Q: What does r²SCAN molecular dynamics give for the recoil ejection of F from the surface of H-terminated Si₀.₅Ge₀.₅(100)-(2×1) (one H per dimer atom) after addition of 2.4 HF per nm² (PKA: outermost F with 1 F–Si bond to the surface, direction: outward normal, cell: 1.22 nm², temperature: 0 K) (remark: not checked against measurements)?
A: The residual outward E_trans of escaped F₃Si (est., E_recoil = 6.31 eV) is 0.30 eV, the residual outward E_trans of escaped F₃Si (est., E_recoil = 7.817 eV) is 0.77 eV, the residual outward E_trans of escaped F₃Si (est., E_recoil = 8.7 eV) is 0.49 eV, the outward E_kin of F after escape (estimate for 9.178 eV recoil) is 0.09 eV and the outward E_kin of F after escape (estimate for 9.683 eV recoil) is 0.98 eV.